DFT results

HSE06 gives vanadium-site niobium in TiV2Si6 (C222) (1-in-8 replacement) an energy of substitution of -0.14 eV.
HSE06 predicts that the Ga5As4Sb(100) surface (I-4) (slab thickness = 13.6 Å) has a calculated smallest direct gap of 1.604 eV.
r2SCAN gives tantalum-site molybdenum in Mg4AlTaO8 (F-43m) (1-in-4 replacement) a net spin magnetic moment per cell of 1 μB.
r2SCAN predicts that the LaZnSi(100) surface (I-4m2) (slab thickness = 8.5 Å) has an E_vac − E_F of 3.31 eV.
PBEsol predicts that a neutral missing tin atom in Sr3Ir4Sn4 (I-42m) (supercell size: 33 atoms, reference: pure elements) has a defect formation energy of 3.09 eV.
r2SCAN predicts that a neutral hydrogen interstitial in Co3Ni (P63/mmc) (periodic cell with 24 atoms) has a greatest distance moved by any host atom of 0.042 Å.
LDA gives a neutral oxygen interstitial in Ga8P3As5 (R3m) (supercell size: 48 atoms, reference: pure elements) (remark: doubtful: it includes the strain energy of another functional's geometry) a defect formation energy of -1.95 eV.
vdW-DF-C09 predicts that the (100) surface of BaCoO3 (Cmcm) (5.7 Å film) (remark: doubtful: it includes the strain energy of another functional's geometry) has a surface formation energy of 0.84 J m-2.
r2SCAN gives the Ti2V2C3N(11-20) surface (R-3m) (slab thickness = 5.9 Å) a nearest-neighbor distance averaged over all atoms of 1.982 Å, a z_max − z_min of the slab's atomic positions of 4.514 Å and a shortest nearest-neighbor distance of 1.910 Å.
r2SCAN predicts that Ni substituting for N in CN (Pnnm) (1 in 24) has an energy of substitution of 4.05 eV.
rSCAN gives N substituting for O (next to 2 Ca and 2 Sn) in Ca3Sn2O7 (Cmc21) (1 in 14) a net spin magnetic moment per cell of 1 μB and a highest spin moment of any atom of 0.586 μB.
PBEsol predicts that a neutral missing fluorine atom in sodium hydrogen difluoride (Pnnm) (periodic cell with 32 atoms) has a mean outward NN displacement Δr around the defect of -0.061 Å and a greatest distance moved by any host atom of 0.086 Å.
PBEsol predicts that a neutral Zn-on-Mg antisite in MgLaZn2In (I-4m2) (25-atom cell) has a N(E) within ~0.4 eV of E_F of 0.556 states/eV per atom.
r2SCAN predicts that the La3GaO(110) surface (P4/mmm) (slab thickness = 5.3 Å) has an E_vac − E_F of 2.72 eV.
r2SCAN+SOC predicts that Ti3VC2N2 (P4/mmm) has a N(E) within ~0.4 eV of E_F of 0.430 states/eV per atom.
HISS gives a neutral Cu interstitial in BaFeS2O8 (P-3) (36-atom cell) a calculated energy gap between occupied and unoccupied states of 0.065 eV, a net spin magnetic moment per cell of 11 μB and a highest spin moment of any atom of 3.375 μB.